Computed values

Task: estimate the r2SCAN result for Li₃SrPd intermetallic (space group P1̄, triclinic).
Answer: formation energy -0.2 eV per atom